Relaxed structures from a DFT study of atomic H adsorbed on Ir(111) precovered with 1.2 (Cp) per nm²

They can include metastable forms and reference structures, such as a clean host or a free molecule. Learned potentials proposed many of the starting structures, and made any amorphous part.

A slab (C10H10Ir150), relaxed in rev-vdW-DF2 with the first 100 atoms held:
170
Lattice="13.643 0 0 -6.8215 11.8152 0 0 0 30" pbc="T T F"
Ir 1.364 0.788 6
Ir 4.093 0.788 6
Ir 6.821 0.788 6
Ir 9.55 0.788 6
Ir 12.279 0.788 6
Ir 0 3.151 6
Ir 2.729 3.151 6
Ir 5.457 3.151 6
Ir 8.186 3.151 6
Ir 10.914 3.151 6
Ir -1.364 5.514 6
Ir 1.364 5.514 6
Ir 4.093 5.514 6
Ir 6.822 5.514 6
Ir 9.55 5.514 6
Ir -2.729 7.877 6
Ir 0 7.877 6
Ir 2.729 7.877 6
Ir 5.457 7.877 6
Ir 8.186 7.877 6
Ir -4.093 10.24 6
Ir -1.364 10.24 6
Ir 1.364 10.24 6
Ir 4.093 10.24 6
Ir 6.822 10.24 6
Ir 0 0 8.228
Ir 2.729 0 8.228
Ir 5.457 0 8.228
Ir 8.186 0 8.228
Ir 10.914 0 8.228
Ir -1.364 2.363 8.228
Ir 1.364 2.363 8.228
Ir 4.093 2.363 8.228
Ir 6.822 2.363 8.228
Ir 9.55 2.363 8.228
Ir -2.729 4.726 8.228
Ir 0 4.726 8.228
Ir 2.729 4.726 8.228
Ir 5.457 4.726 8.228
Ir 8.186 4.726 8.228
Ir -4.093 7.089 8.228
Ir -1.364 7.089 8.228
Ir 1.364 7.089 8.228
Ir 4.093 7.089 8.228
Ir 6.821 7.089 8.228
Ir -5.457 9.452 8.228
Ir -2.729 9.452 8.228
Ir 0 9.452 8.228
Ir 2.729 9.452 8.228
Ir 5.457 9.452 8.228
Ir 0 1.575 10.456
Ir 2.729 1.575 10.456
Ir 5.457 1.575 10.456
Ir 8.186 1.575 10.456
Ir 10.914 1.575 10.456
Ir -1.364 3.938 10.456
Ir 1.364 3.938 10.456
Ir 4.093 3.938 10.456
Ir 6.822 3.938 10.456
Ir 9.55 3.938 10.456
Ir -2.729 6.301 10.456
Ir 0 6.301 10.456
Ir 2.729 6.301 10.456
Ir 5.457 6.301 10.456
Ir 8.186 6.301 10.456
Ir -4.093 8.665 10.456
Ir -1.364 8.665 10.456
Ir 1.364 8.665 10.456
Ir 4.093 8.665 10.456
Ir 6.821 8.665 10.456
Ir -5.457 11.027 10.456
Ir -2.729 11.027 10.456
Ir 0 11.027 10.456
Ir 2.729 11.027 10.456
Ir 5.457 11.027 10.456
Ir 1.364 0.788 12.684
Ir 4.093 0.788 12.684
Ir 6.821 0.788 12.684
Ir 9.55 0.788 12.684
Ir 12.279 0.788 12.684
Ir 0 3.151 12.684
Ir 2.729 3.151 12.684
Ir 5.457 3.151 12.684
Ir 8.186 3.151 12.684
Ir 10.914 3.151 12.684
Ir -1.364 5.514 12.684
Ir 1.364 5.514 12.684
Ir 4.093 5.514 12.684
Ir 6.822 5.514 12.684
Ir 9.55 5.514 12.684
Ir -2.729 7.877 12.684
Ir 0 7.877 12.684
Ir 2.729 7.877 12.684
Ir 5.457 7.877 12.684
Ir 8.186 7.877 12.684
Ir -4.093 10.24 12.684
Ir -1.364 10.24 12.684
Ir 1.364 10.24 12.684
Ir 4.093 10.24 12.684
Ir 6.822 10.24 12.684
Ir 5.461 -0.001 14.891
Ir 8.195 -0.001 14.898
Ir -1.361 2.375 14.918
Ir 1.359 2.363 14.894
Ir 4.095 2.366 14.892
Ir 6.83 2.365 14.891
Ir 9.557 2.371 14.907
Ir -2.725 4.727 14.918
Ir -0.018 4.72 14.914
Ir 2.728 4.729 14.896
Ir 5.461 4.732 14.899
Ir 8.197 4.725 14.908
Ir -4.08 7.084 14.919
Ir -1.376 7.076 14.913
Ir 1.365 7.089 14.901
Ir 4.102 7.099 14.903
Ir 6.829 7.105 14.92
Ir -2.73 9.445 14.894
Ir 0.004 9.449 14.897
Ir 8.169 9.443 14.915
Ir 2.743 9.452 14.904
Ir 5.464 9.454 14.92
Ir -4.099 11.812 14.9
Ir 4.11 11.813 14.921
Ir 6.807 11.804 14.914
Ir 0.027 1.589 17.075
Ir 2.741 1.579 17.078
Ir 5.457 1.575 17.076
Ir 8.165 1.569 17.08
Ir 10.909 1.559 17.06
Ir 1.391 3.929 17.074
Ir 4.092 3.934 17.084
Ir 6.808 3.923 17.077
Ir 0.039 6.325 17.053
Ir 2.723 6.29 17.08
Ir 5.455 6.258 17.064
Ir 8.169 6.303 17.058
Ir 4.064 8.646 17.145
Ir -4.068 8.684 17.071
Ir -1.36 8.697 17.078
Ir 1.355 8.666 17.077
Ir -2.721 11.035 17.078
Ir -0.003 11.032 17.083
Ir 2.69 11.044 17.062
Ir -5.415 11.053 17.059
Ir 9.52 3.92 17.157
Ir -1.341 3.92 17.273
Ir -2.732 6.332 17.269
Ir 6.839 8.645 17.272
Ir 5.45 11.051 17.266
C 10.04 4.22 19.2
C 4.567 8.932 19.196
C 11.421 3.65 19.279
C -1.258 4.715 19.316
C 10.236 5.701 19.276
C -2.003 6.005 19.315
C 5.947 8.366 19.277
C 6.908 9.434 19.317
C 4.755 10.413 19.274
C 6.158 10.722 19.315
H 11.605 2.654 19.682
H 9.464 6.358 19.679
H 6.131 7.366 19.675
H 3.974 11.066 19.667
H 9.268 3.775 19.84
H -0.261 4.629 19.751
H -1.581 6.911 19.751
H 3.792 8.481 19.827
H 7.902 9.356 19.757
H 6.578 11.627 19.754

A slab (C10H10Ir150), relaxed in rev-vdW-DF2 with the first 100 atoms held:
170
Lattice="13.643 0 0 -6.8215 11.8152 0 0 0 30" pbc="T T F"
Ir 1.364 0.788 6
Ir 4.093 0.788 6
Ir 6.821 0.788 6
Ir 9.55 0.788 6
Ir 12.279 0.788 6
Ir 0 3.151 6
Ir 2.729 3.151 6
Ir 5.457 3.151 6
Ir 8.186 3.151 6
Ir 10.914 3.151 6
Ir -1.364 5.514 6
Ir 1.364 5.514 6
Ir 4.093 5.514 6
Ir 6.822 5.514 6
Ir 9.55 5.514 6
Ir -2.729 7.877 6
Ir 0 7.877 6
Ir 2.729 7.877 6
Ir 5.457 7.877 6
Ir 8.186 7.877 6
Ir -4.093 10.24 6
Ir -1.364 10.24 6
Ir 1.364 10.24 6
Ir 4.093 10.24 6
Ir 6.822 10.24 6
Ir 0 0 8.228
Ir 2.729 0 8.228
Ir 5.457 0 8.228
Ir 8.186 0 8.228
Ir 10.914 0 8.228
Ir -1.364 2.363 8.228
Ir 1.364 2.363 8.228
Ir 4.093 2.363 8.228
Ir 6.822 2.363 8.228
Ir 9.55 2.363 8.228
Ir -2.729 4.726 8.228
Ir 0 4.726 8.228
Ir 2.729 4.726 8.228
Ir 5.457 4.726 8.228
Ir 8.186 4.726 8.228
Ir -4.093 7.089 8.228
Ir -1.364 7.089 8.228
Ir 1.364 7.089 8.228
Ir 4.093 7.089 8.228
Ir 6.821 7.089 8.228
Ir -5.457 9.452 8.228
Ir -2.729 9.452 8.228
Ir 0 9.452 8.228
Ir 2.729 9.452 8.228
Ir 5.457 9.452 8.228
Ir 0 1.575 10.456
Ir 2.729 1.575 10.456
Ir 5.457 1.575 10.456
Ir 8.186 1.575 10.456
Ir 10.914 1.575 10.456
Ir -1.364 3.938 10.456
Ir 1.364 3.938 10.456
Ir 4.093 3.938 10.456
Ir 6.822 3.938 10.456
Ir 9.55 3.938 10.456
Ir -2.729 6.301 10.456
Ir 0 6.301 10.456
Ir 2.729 6.301 10.456
Ir 5.457 6.301 10.456
Ir 8.186 6.301 10.456
Ir -4.093 8.665 10.456
Ir -1.364 8.665 10.456
Ir 1.364 8.665 10.456
Ir 4.093 8.665 10.456
Ir 6.821 8.665 10.456
Ir -5.457 11.027 10.456
Ir -2.729 11.027 10.456
Ir 0 11.027 10.456
Ir 2.729 11.027 10.456
Ir 5.457 11.027 10.456
Ir 1.364 0.788 12.684
Ir 4.093 0.788 12.684
Ir 6.821 0.788 12.684
Ir 9.55 0.788 12.684
Ir 12.279 0.788 12.684
Ir 0 3.151 12.684
Ir 2.729 3.151 12.684
Ir 5.457 3.151 12.684
Ir 8.186 3.151 12.684
Ir 10.914 3.151 12.684
Ir -1.364 5.514 12.684
Ir 1.364 5.514 12.684
Ir 4.093 5.514 12.684
Ir 6.822 5.514 12.684
Ir 9.55 5.514 12.684
Ir -2.729 7.877 12.684
Ir 0 7.877 12.684
Ir 2.729 7.877 12.684
Ir 5.457 7.877 12.684
Ir 8.186 7.877 12.684
Ir -4.093 10.24 12.684
Ir -1.364 10.24 12.684
Ir 1.364 10.24 12.684
Ir 4.093 10.24 12.684
Ir 6.822 10.24 12.684
Ir 2.722 0.004 14.907
Ir 5.458 0.001 14.892
Ir -1.354 2.357 14.891
Ir 1.37 2.376 14.912
Ir 4.092 2.385 14.909
Ir 6.82 2.365 14.891
Ir 9.553 2.36 14.895
Ir -2.724 4.725 14.895
Ir 0.018 4.714 14.921
Ir 2.731 4.724 14.919
Ir 5.441 4.72 14.92
Ir 8.183 4.728 14.897
Ir -1.356 7.085 14.898
Ir 1.38 7.08 14.907
Ir 4.095 7.088 14.927
Ir 6.819 7.106 14.92
Ir 9.548 7.09 14.891
Ir 0.009 9.447 14.897
Ir 2.744 9.443 14.907
Ir 8.166 9.442 14.909
Ir -2.73 9.45 14.892
Ir 5.46 9.451 14.92
Ir 1.372 11.81 14.898
Ir 4.113 11.806 14.921
Ir 6.813 11.804 14.911
Ir 2.736 1.534 17.054
Ir -0.022 1.588 17.072
Ir 5.481 1.556 17.07
Ir 8.184 1.576 17.079
Ir 10.908 1.599 17.077
Ir -1.388 3.932 17.078
Ir 6.847 3.921 17.076
Ir 9.55 3.938 17.088
Ir -2.729 6.302 17.08
Ir -0.034 6.324 17.059
Ir 2.716 6.318 17.148
Ir 5.5 6.276 17.051
Ir 8.214 6.288 17.076
Ir -4.065 8.654 17.071
Ir -1.368 8.667 17.083
Ir 1.348 8.674 17.076
Ir 4.071 8.67 17.148
Ir -5.418 11.041 17.054
Ir -2.72 11.023 17.076
Ir -0.004 11.029 17.083
Ir 2.692 11.046 17.059
Ir 1.329 3.932 17.269
Ir 4.123 3.923 17.273
Ir 6.848 8.643 17.274
Ir 5.447 11.062 17.269
C 2.729 5.73 19.197
C 4.582 8.961 19.197
C 3.465 3.448 19.313
C 1.976 3.456 19.316
C 1.541 4.825 19.278
C 3.911 4.815 19.277
C 5.96 8.382 19.277
C 6.929 9.444 19.314
C 4.783 10.441 19.277
C 6.189 10.736 19.315
H 4.867 5.141 19.689
H 0.585 5.169 19.676
H 6.147 7.389 19.688
H 4.014 11.102 19.678
H 1.399 2.641 19.753
H 4.035 2.627 19.75
H 2.724 6.615 19.845
H 3.809 8.53 19.844
H 7.923 9.351 19.754
H 6.614 11.64 19.751

A slab (C10H10Ir150), relaxed in rev-vdW-DF2 with the first 100 atoms held:
170
Lattice="13.643 0 0 -6.8215 11.8152 0 0 0 30" pbc="T T F"
Ir 1.364 0.788 6
Ir 4.093 0.788 6
Ir 6.821 0.788 6
Ir 9.55 0.788 6
Ir 12.279 0.788 6
Ir 0 3.151 6
Ir 2.729 3.151 6
Ir 5.457 3.151 6
Ir 8.186 3.151 6
Ir 10.914 3.151 6
Ir -1.364 5.514 6
Ir 1.364 5.514 6
Ir 4.093 5.514 6
Ir 6.822 5.514 6
Ir 9.55 5.514 6
Ir -2.729 7.877 6
Ir 0 7.877 6
Ir 2.729 7.877 6
Ir 5.457 7.877 6
Ir 8.186 7.877 6
Ir -4.093 10.24 6
Ir -1.364 10.24 6
Ir 1.364 10.24 6
Ir 4.093 10.24 6
Ir 6.822 10.24 6
Ir 0 0 8.228
Ir 2.729 0 8.228
Ir 5.457 0 8.228
Ir 8.186 0 8.228
Ir 10.914 0 8.228
Ir -1.364 2.363 8.228
Ir 1.364 2.363 8.228
Ir 4.093 2.363 8.228
Ir 6.822 2.363 8.228
Ir 9.55 2.363 8.228
Ir -2.729 4.726 8.228
Ir 0 4.726 8.228
Ir 2.729 4.726 8.228
Ir 5.457 4.726 8.228
Ir 8.186 4.726 8.228
Ir -4.093 7.089 8.228
Ir -1.364 7.089 8.228
Ir 1.364 7.089 8.228
Ir 4.093 7.089 8.228
Ir 6.821 7.089 8.228
Ir -5.457 9.452 8.228
Ir -2.729 9.452 8.228
Ir 0 9.452 8.228
Ir 2.729 9.452 8.228
Ir 5.457 9.452 8.228
Ir 0 1.575 10.456
Ir 2.729 1.575 10.456
Ir 5.457 1.575 10.456
Ir 8.186 1.575 10.456
Ir 10.914 1.575 10.456
Ir -1.364 3.938 10.456
Ir 1.364 3.938 10.456
Ir 4.093 3.938 10.456
Ir 6.822 3.938 10.456
Ir 9.55 3.938 10.456
Ir -2.729 6.301 10.456
Ir 0 6.301 10.456
Ir 2.729 6.301 10.456
Ir 5.457 6.301 10.456
Ir 8.186 6.301 10.456
Ir -4.093 8.665 10.456
Ir -1.364 8.665 10.456
Ir 1.364 8.665 10.456
Ir 4.093 8.665 10.456
Ir 6.821 8.665 10.456
Ir -5.457 11.027 10.456
Ir -2.729 11.027 10.456
Ir 0 11.027 10.456
Ir 2.729 11.027 10.456
Ir 5.457 11.027 10.456
Ir 1.364 0.788 12.684
Ir 4.093 0.788 12.684
Ir 6.821 0.788 12.684
Ir 9.55 0.788 12.684
Ir 12.279 0.788 12.684
Ir 0 3.151 12.684
Ir 2.729 3.151 12.684
Ir 5.457 3.151 12.684
Ir 8.186 3.151 12.684
Ir 10.914 3.151 12.684
Ir -1.364 5.514 12.684
Ir 1.364 5.514 12.684
Ir 4.093 5.514 12.684
Ir 6.822 5.514 12.684
Ir 9.55 5.514 12.684
Ir -2.729 7.877 12.684
Ir 0 7.877 12.684
Ir 2.729 7.877 12.684
Ir 5.457 7.877 12.684
Ir 8.186 7.877 12.684
Ir -4.093 10.24 12.684
Ir -1.364 10.24 12.684
Ir 1.364 10.24 12.684
Ir 4.093 10.24 12.684
Ir 6.822 10.24 12.684
Ir 2.721 0 14.901
Ir -1.358 2.371 14.91
Ir 1.361 2.379 14.912
Ir 4.09 2.367 14.889
Ir 6.825 2.362 14.892
Ir 9.56 2.361 14.894
Ir -2.71 4.713 14.92
Ir 0.001 4.723 14.919
Ir 2.714 4.716 14.92
Ir 5.455 4.732 14.899
Ir 8.188 4.727 14.897
Ir -4.091 7.088 14.897
Ir -1.355 7.079 14.907
Ir 1.366 7.08 14.908
Ir 4.094 7.096 14.91
Ir 6.824 7.106 14.915
Ir -2.729 9.449 14.897
Ir 0.007 9.445 14.894
Ir 2.74 9.447 14.908
Ir 8.17 9.444 14.907
Ir 5.46 9.454 14.918
Ir -1.362 11.813 14.891
Ir 1.372 11.811 14.898
Ir 4.114 11.809 14.922
Ir 6.81 11.81 14.917
Ir 0.004 1.561 17.053
Ir 2.759 1.563 17.072
Ir 5.462 1.57 17.078
Ir 8.176 1.578 17.079
Ir 10.885 1.583 17.076
Ir 4.116 3.922 17.078
Ir 6.822 3.927 17.084
Ir 9.525 3.927 17.081
Ir -2.76 6.322 17.059
Ir 0.001 6.337 17.146
Ir 2.754 6.308 17.064
Ir 5.465 6.258 17.062
Ir 8.198 6.287 17.076
Ir -4.072 8.656 17.073
Ir -1.368 8.681 17.079
Ir 1.353 8.678 17.078
Ir -5.416 11.048 17.054
Ir -2.723 11.031 17.081
Ir -0.004 11.029 17.078
Ir 2.69 11.047 17.064
Ir 4.065 8.652 17.15
Ir -1.397 3.938 17.268
Ir 1.395 3.932 17.275
Ir 6.841 8.637 17.265
Ir 5.448 11.051 17.27
C 0.009 5.749 19.196
C 4.577 8.946 19.199
C -0.758 3.48 19.317
C 0.732 3.465 19.319
C 1.185 4.829 19.278
C -1.184 4.852 19.272
C 5.949 8.359 19.275
C 6.926 9.413 19.314
C 4.787 10.425 19.277
C 6.195 10.711 19.315
H -2.139 5.203 19.666
H 2.144 5.158 19.682
H 6.124 7.356 19.666
H 7.921 9.313 19.748
H 4.022 11.089 19.682
H 1.301 2.645 19.758
H -1.343 2.675 19.761
H 0.016 6.644 19.829
H 3.798 8.51 19.836
H 6.631 11.607 19.756

A slab (C10H10Ir150), relaxed in rev-vdW-DF2 with the first 100 atoms held:
170
Lattice="13.643 0 0 -6.8215 11.8152 0 0 0 30" pbc="T T F"
Ir 1.364 0.788 6
Ir 4.093 0.788 6
Ir 6.821 0.788 6
Ir 9.55 0.788 6
Ir 12.279 0.788 6
Ir 0 3.151 6
Ir 2.729 3.151 6
Ir 5.457 3.151 6
Ir 8.186 3.151 6
Ir 10.914 3.151 6
Ir -1.364 5.514 6
Ir 1.364 5.514 6
Ir 4.093 5.514 6
Ir 6.822 5.514 6
Ir 9.55 5.514 6
Ir -2.729 7.877 6
Ir 0 7.877 6
Ir 2.729 7.877 6
Ir 5.457 7.877 6
Ir 8.186 7.877 6
Ir -4.093 10.24 6
Ir -1.364 10.24 6
Ir 1.364 10.24 6
Ir 4.093 10.24 6
Ir 6.822 10.24 6
Ir 0 0 8.228
Ir 2.729 0 8.228
Ir 5.457 0 8.228
Ir 8.186 0 8.228
Ir 10.914 0 8.228
Ir -1.364 2.363 8.228
Ir 1.364 2.363 8.228
Ir 4.093 2.363 8.228
Ir 6.822 2.363 8.228
Ir 9.55 2.363 8.228
Ir -2.729 4.726 8.228
Ir 0 4.726 8.228
Ir 2.729 4.726 8.228
Ir 5.457 4.726 8.228
Ir 8.186 4.726 8.228
Ir -4.093 7.089 8.228
Ir -1.364 7.089 8.228
Ir 1.364 7.089 8.228
Ir 4.093 7.089 8.228
Ir 6.821 7.089 8.228
Ir -5.457 9.452 8.228
Ir -2.729 9.452 8.228
Ir 0 9.452 8.228
Ir 2.729 9.452 8.228
Ir 5.457 9.452 8.228
Ir 0 1.575 10.456
Ir 2.729 1.575 10.456
Ir 5.457 1.575 10.456
Ir 8.186 1.575 10.456
Ir 10.914 1.575 10.456
Ir -1.364 3.938 10.456
Ir 1.364 3.938 10.456
Ir 4.093 3.938 10.456
Ir 6.822 3.938 10.456
Ir 9.55 3.938 10.456
Ir -2.729 6.301 10.456
Ir 0 6.301 10.456
Ir 2.729 6.301 10.456
Ir 5.457 6.301 10.456
Ir 8.186 6.301 10.456
Ir -4.093 8.665 10.456
Ir -1.364 8.665 10.456
Ir 1.364 8.665 10.456
Ir 4.093 8.665 10.456
Ir 6.821 8.665 10.456
Ir -5.457 11.027 10.456
Ir -2.729 11.027 10.456
Ir 0 11.027 10.456
Ir 2.729 11.027 10.456
Ir 5.457 11.027 10.456
Ir 1.364 0.788 12.684
Ir 4.093 0.788 12.684
Ir 6.821 0.788 12.684
Ir 9.55 0.788 12.684
Ir 12.279 0.788 12.684
Ir 0 3.151 12.684
Ir 2.729 3.151 12.684
Ir 5.457 3.151 12.684
Ir 8.186 3.151 12.684
Ir 10.914 3.151 12.684
Ir -1.364 5.514 12.684
Ir 1.364 5.514 12.684
Ir 4.093 5.514 12.684
Ir 6.822 5.514 12.684
Ir 9.55 5.514 12.684
Ir -2.729 7.877 12.684
Ir 0 7.877 12.684
Ir 2.729 7.877 12.684
Ir 5.457 7.877 12.684
Ir 8.186 7.877 12.684
Ir -4.093 10.24 12.684
Ir -1.364 10.24 12.684
Ir 1.364 10.24 12.684
Ir 4.093 10.24 12.684
Ir 6.822 10.24 12.684
Ir 0.006 0.003 14.896
Ir 10.914 0 14.896
Ir -1.356 2.363 14.892
Ir 1.377 2.37 14.908
Ir 4.102 2.37 14.939
Ir 6.809 2.355 14.908
Ir 9.545 2.361 14.899
Ir -2.726 4.724 14.892
Ir 0.015 4.721 14.904
Ir 2.732 4.724 14.92
Ir 5.439 4.711 14.915
Ir 8.179 4.722 14.897
Ir -4.089 7.09 14.892
Ir -1.36 7.093 14.903
Ir 1.38 7.082 14.919
Ir 4.081 7.075 14.911
Ir 6.815 7.085 14.902
Ir 2.725 9.447 14.89
Ir 5.458 9.449 14.895
Ir -5.449 9.455 14.89
Ir -2.722 9.472 14.909
Ir -0.003 9.467 14.911
Ir -4.077 11.809 14.921
Ir -1.364 11.812 14.921
Ir 1.349 11.804 14.919
Ir 2.69 1.552 17.05
Ir -0.021 1.567 17.08
Ir 5.478 1.585 17.146
Ir 8.228 1.597 17.063
Ir 10.922 1.579 17.078
Ir -1.381 3.934 17.075
Ir 6.849 3.945 17.075
Ir 9.553 3.943 17.084
Ir -2.736 6.295 17.08
Ir -0.038 6.314 17.057
Ir 5.496 6.324 17.054
Ir 8.191 6.303 17.081
Ir -4.118 8.644 17.074
Ir -1.373 8.622 17.053
Ir 1.386 8.677 17.069
Ir 4.101 8.692 17.074
Ir 6.824 8.666 17.08
Ir -5.483 11.014 17.078
Ir 2.754 11.023 17.076
Ir 5.458 11.028 17.087
Ir 1.328 3.923 17.151
Ir 4.104 3.937 17.27
Ir 2.716 6.341 17.265
Ir -2.759 11.009 17.271
Ir 0.039 11.018 17.272
C 5.468 0.991 19.197
C 1.833 4.244 19.197
C 4.285 0.074 19.275
C 6.656 0.086 19.278
C 3.212 3.677 19.273
C 4.176 4.742 19.315
C 2.025 5.724 19.272
C 3.429 6.03 19.315
C -2.089 10.524 19.311
C -0.6 10.532 19.313
H 3.326 0.392 19.689
H 7.61 0.431 19.678
H 3.388 2.685 19.688
H 1.248 6.382 19.663
H 3.85 6.938 19.748
H -2.659 9.703 19.747
H -0.023 9.716 19.747
H 5.477 1.874 19.848
H 1.06 3.798 19.834
H 5.172 4.66 19.754

A slab (C10H11Ir150), relaxed in rev-vdW-DF2 with the first 100 atoms held:
171
Lattice="13.643 0 0 -6.8215 11.8152 0 0 0 27.5" pbc="T T F"
Ir 1.364 0.788 6
Ir 4.093 0.788 6
Ir 6.821 0.788 6
Ir 9.55 0.788 6
Ir 12.279 0.788 6
Ir 0 3.151 6
Ir 2.729 3.151 6
Ir 5.457 3.151 6
Ir 8.186 3.151 6
Ir 10.914 3.151 6
Ir -1.364 5.514 6
Ir 1.364 5.514 6
Ir 4.093 5.514 6
Ir 6.822 5.514 6
Ir 9.55 5.514 6
Ir -2.729 7.877 6
Ir 0 7.877 6
Ir 2.729 7.877 6
Ir 5.457 7.877 6
Ir 8.186 7.877 6
Ir -4.093 10.24 6
Ir -1.364 10.24 6
Ir 1.364 10.24 6
Ir 4.093 10.24 6
Ir 6.822 10.24 6
Ir 0 0 8.228
Ir 2.729 0 8.228
Ir 5.457 0 8.228
Ir 8.186 0 8.228
Ir 10.914 0 8.228
Ir -1.364 2.363 8.228
Ir 1.364 2.363 8.228
Ir 4.093 2.363 8.228
Ir 6.822 2.363 8.228
Ir 9.55 2.363 8.228
Ir -2.729 4.726 8.228
Ir 0 4.726 8.228
Ir 2.729 4.726 8.228
Ir 5.457 4.726 8.228
Ir 8.186 4.726 8.228
Ir -4.093 7.089 8.228
Ir -1.364 7.089 8.228
Ir 1.364 7.089 8.228
Ir 4.093 7.089 8.228
Ir 6.821 7.089 8.228
Ir -5.457 9.452 8.228
Ir -2.729 9.452 8.228
Ir 0 9.452 8.228
Ir 2.729 9.452 8.228
Ir 5.457 9.452 8.228
Ir 0 1.575 10.456
Ir 2.729 1.575 10.456
Ir 5.457 1.575 10.456
Ir 8.186 1.575 10.456
Ir 10.914 1.575 10.456
Ir -1.364 3.938 10.456
Ir 1.364 3.938 10.456
Ir 4.093 3.938 10.456
Ir 6.822 3.938 10.456
Ir 9.55 3.938 10.456
Ir -2.729 6.301 10.456
Ir 0 6.301 10.456
Ir 2.729 6.301 10.456
Ir 5.457 6.301 10.456
Ir 8.186 6.301 10.456
Ir -4.093 8.665 10.456
Ir -1.364 8.665 10.456
Ir 1.364 8.665 10.456
Ir 4.093 8.665 10.456
Ir 6.821 8.665 10.456
Ir -5.457 11.027 10.456
Ir -2.729 11.027 10.456
Ir 0 11.027 10.456
Ir 2.729 11.027 10.456
Ir 5.457 11.027 10.456
Ir 1.364 0.788 12.684
Ir 4.093 0.788 12.684
Ir 6.821 0.788 12.684
Ir 9.55 0.788 12.684
Ir 12.279 0.788 12.684
Ir 0 3.151 12.684
Ir 2.729 3.151 12.684
Ir 5.457 3.151 12.684
Ir 8.186 3.151 12.684
Ir 10.914 3.151 12.684
Ir -1.364 5.514 12.684
Ir 1.364 5.514 12.684
Ir 4.093 5.514 12.684
Ir 6.822 5.514 12.684
Ir 9.55 5.514 12.684
Ir -2.729 7.877 12.684
Ir 0 7.877 12.684
Ir 2.729 7.877 12.684
Ir 5.457 7.877 12.684
Ir 8.186 7.877 12.684
Ir -4.093 10.24 12.684
Ir -1.364 10.24 12.684
Ir 1.364 10.24 12.684
Ir 4.093 10.24 12.684
Ir 6.822 10.24 12.684
Ir -0.003 0.016 14.912
Ir 2.729 0.002 14.889
Ir 10.922 0.009 14.909
Ir 9.57 2.349 14.919
Ir -1.362 2.359 14.918
Ir 1.351 2.353 14.919
Ir 4.092 2.368 14.899
Ir 6.824 2.364 14.896
Ir -2.719 4.715 14.907
Ir 0.002 4.716 14.906
Ir 2.729 4.733 14.908
Ir 5.46 4.744 14.914
Ir 8.187 4.725 14.895
Ir -4.092 7.086 14.897
Ir -1.358 7.086 14.896
Ir 1.376 7.084 14.907
Ir 4.096 7.091 14.916
Ir 6.806 7.081 14.905
Ir 0.005 9.449 14.902
Ir 2.749 9.446 14.921
Ir 5.444 9.447 14.915
Ir -2.724 9.451 14.896
Ir 8.18 9.452 14.9
Ir -1.361 11.812 14.897
Ir 1.37 11.813 14.895
Ir 2.753 1.562 17.076
Ir 5.459 1.584 17.083
Ir 8.163 1.569 17.081
Ir 1.389 3.946 17.063
Ir 4.099 3.899 17.061
Ir 6.835 3.927 17.076
Ir -1.363 3.97 17.146
Ir 9.519 3.959 17.058
Ir -2.735 6.314 17.079
Ir -0.007 6.312 17.077
Ir 8.207 6.291 17.072
Ir -1.367 8.627 17.102
Ir -4.104 8.657 17.08
Ir 1.34 8.675 17.062
Ir 6.86 8.685 17.051
Ir -5.429 11.013 17.07
Ir -2.755 11.041 17.104
Ir 0.024 11.048 17.104
Ir 2.703 11.034 17.073
Ir 5.461 11.014 17.051
Ir 2.704 6.286 17.15
Ir 0.03 1.572 17.272
Ir 10.886 1.574 17.268
Ir 5.478 6.278 17.265
Ir 4.084 8.688 17.269
H -1.376 10.246 18.125
C -1.36 3.384 19.195
C 3.218 6.577 19.198
C -0.62 1.107 19.317
C 11.534 1.11 19.316
C -0.177 2.474 19.276
C 11.096 2.479 19.273
C 4.596 6.003 19.275
C 5.562 7.066 19.313
C 3.414 8.058 19.275
C 4.819 8.357 19.314
H 0.781 2.809 19.677
H 10.14 2.821 19.671
H 4.78 5.003 19.671
H 6.558 6.977 19.746
H 2.641 8.716 19.677
H -0.044 0.29 19.754
H 10.954 0.298 19.757
H -1.36 4.28 19.827
H 2.444 6.134 19.835
H 5.246 9.258 19.756
